Calculated properties

Within DD-RSH-CAM, Ca incorporated on the Al sublattice (Ca_Al) in cubic Ga7AlAs8 (gallium aluminum arsenide) (F-43m) (ordered alloy) (remark: spin-orbit coupling matters here, and is left out; may be too deep; this method missed its lab check) is found to have a (0/-1) acceptor level above the valence band of 0.36 eV and a (0/-1) acceptor level below the conduction band of 1.35 eV.
A complex of Ga incorporated on the Al sublattice and Zr incorporated on the Al sublattice (Ga_Al–Zr_Al) in α-Al2O3 (ground-state structure at each charge state q) was studied in DD-r²SCAN (remark: not checked against measurements), where its (+1/-1) transition level above the valence band equals 7.40 eV, its ∂(ε(+1/-1) − E_VBM)/∂P equals 26 meV/GPa and its d(E_C − E_T)/dp, +1/-1 level equals 24 meV/GPa.
substitutional defect Cd_W in an unsupported 2H-WS2 sheet one monolayer thick was studied in hybrid DFT (HSE06) (remark: such values missed their lab check), where its (-1/-2) double acceptor level above the valence band equals 2.44 eV, its (-1/-2) double acceptor level below the conduction band equals -0.08 eV and its CTL (-1/-2) w.r.t. vacuum equals -3.68 eV.
Within G₀W₀@r²SCAN + r²SCAN relaxation energies, interstitial Ta (Ta_i) in luzonite-type Ga3AlAs4 (ordered alloy) (remark: a lower state may be missing; spin-orbit coupling matters here, and is left out; less sure for a partly filled d or f shell; a charge may not be stable; not converged with the cell's size; not checked against measurements) is found to have a (0/-1) acceptor level above the valence band of 1.74 eV.
A complex of Mg incorporated on the Zn sublattice and N incorporated on the O sublattice (Mg_Zn–N_O) in monoclinic InGaZnO4 (indium gallium zinc oxide) (P2/m) (cations ordered, O site, first shell of 2 Ga + 2 Zn with mean distance 1.99 Å, m_tot = 1 μB at q = +2 and 0 μB at q = +1, metastable (not lowest-energy) state at q = +1) was studied in DFT (r2SCAN) (remark: one charge is never the lowest (negative U); the pair isn't bound at some charges; this method missed its lab check), where its (+2/+1) double donor level above the valence band equals 0.51 eV and its (+2/+1) double donor level below the conduction band equals 1.28 eV.
A complex of Sn at a substitutional site and Zn at a substitutional site (Sn_Si–Zn_Si) in diamond cubic Si (net magnetization 0 μB (q = 0), 1 μB (q = -1)) was studied in DD-r²SCAN, where its (0/-1) acceptor level above the valence band equals 0.41 eV and its (0/-1) acceptor level below the conduction band equals 0.74 eV.
A B monovacancy (V_B) in cubic BN (F-43m) (net magnetization 3 μB (q = 0), 2 μB (q = -1)) was studied in DFT (r2SCAN) (remark: this method missed its lab check), where its (0/-1) acceptor level above the valence band equals 1.66 eV and its (0/-1) acceptor level below the conduction band equals 3.33 eV.
Within DD-r²SCAN, a complex of Sc incorporated on the Si sublattice and a Si monovacancy (Sc_Si–V_Si) in 4H-SiC (both on k sites of Si, spin moment 1 μB in charge state 0 and 2 μB in charge state -1) (remark: the same atoms are lower as another defect; the spin is unsure; may be a broken-symmetry spin state) is found to have a (0/-1) acceptor level above the valence band of 1.32 eV and a (0/-1) acceptor level below the conduction band of 2.18 eV.